compound & symmetry & method & Nb-4d N(E$_F$) per eV per Nb atom & Ru-4d N(E$_F$) per eV per Ru atom & Zn-3d N(E$_F$) per eV per Zn atom \\
\hline
Nb-Ru-Zn compound Nb$_2$Ru$_3$Zn$_2$ & No. 12 & r2SCAN & 0.40 & 0.61 & 0.016 \\